According to r²SCAN, KNaGa2Si2 (P4mm) (lattice parameters set to KNaAl2Si2 values) has a calculated band gap of 0.00 eV.
At the BEEF-vdW level, KYIn2I3Cl3 (P1) shows a volume of 41.8 Å³ per atom.
According to PET-OMat-S (machine-learned potential), VW (Pm-3m) has a volume of 14.7 Å³ per atom.
At the r²SCAN level, PbMgBiH (P4/nmm) shows a density of states within about 0.2 eV of the Fermi level of 0.055 states/eV per atom.